Simulation summary

compound & system & method & remark & isotropic ²⁹Si hyperfine coupling a [MHz] & axial ²⁹Si hyperfine coupling b (A∥ = a + 2b) [MHz] \\
\hline
silicon (Si) & Te_Si–Se_Si center, charge +1, spin 1/2, about C3v symmetry, nucleus: Si with 4 Si at 2.35 to 2.36 Å, 3.68 Å from the atom with the most spin, mean of 6 alike & PBEsol on HSE06 geometries & probably depends on the cell's size; sensitive to the k-mesh; the isotropic part lacks core polarization & -12.0 & -0.53 \\